Calculations on NaLaTi2O6 (space group C2/m) with DFT (PBEsol) yield a transverse speed of sound in a polycrystal of 3.122 km/s and an elastic Debye temperature of 413.0 K.
With PET-OMat-S (machine-learned potential), we obtain for AlInS2Se (space group Cc) a transverse speed of sound in a polycrystal of 2.137 km/s and an elastic Debye temperature of 230.8 K.
With PET-OMat-S (machine-learned potential), we obtain for Pb6S2TeSe3 (space group Cm, No. 8) a transverse speed of sound in a polycrystal of 1.686 km/s and an elastic Debye temperature of 180.5 K.
Calculations on BaSrZnAsSb (space group Pm) with DFT (PBEsol) yield a transverse speed of sound in a polycrystal of 1.748 km/s and an elastic Debye temperature of 183.2 K.
With PET-OMAD-S (machine-learned potential), we obtain for LuYB2 (space group P-1, No. 2) a transverse speed of sound in a polycrystal of 2.664 km/s and an elastic Debye temperature of 345.0 K.
Calculations on RhNaF6 (space group R-3, No. 148) with DFT (PBEsol) yield a transverse speed of sound in a polycrystal of 1.333 km/s and an elastic Debye temperature of 174.9 K.
With hybrid DFT (HSE06), we obtain for CaCsI3 (space group Cmcm, No. 63) a transverse speed of sound in a polycrystal of 1.286 km/s and an elastic Debye temperature of 119.5 K.
With PET-OMat-S (machine-learned potential), we obtain for Ga2In2As3Sb (space group Cmm2, No. 35) a transverse speed of sound in a polycrystal of 2.284 km/s and an elastic Debye temperature of 248.3 K.
With MACE-MPA-0 (machine-learned potential), we obtain for Sr2Ir2Zn3Cd (space group Pm) a transverse speed of sound in a polycrystal of 1.576 km/s and an elastic Debye temperature of 183.0 K.
Calculations on Mg2Al3InSe8 (space group R-3m) with PET-OMAD-S (machine-learned potential) yield a transverse speed of sound in a polycrystal of 2.351 km/s and an elastic Debye temperature of 276.0 K.
With PET-OMat-S (machine-learned potential), we obtain for CaCs2BrClI2 (space group Immm, No. 71) a transverse speed of sound in a polycrystal of 1.275 km/s and an elastic Debye temperature of 119.5 K.
With DFT (PBEsol), we obtain for NbYS4 (space group P2/c, No. 13) a transverse speed of sound in a polycrystal of 2.568 km/s and an elastic Debye temperature of 311.4 K.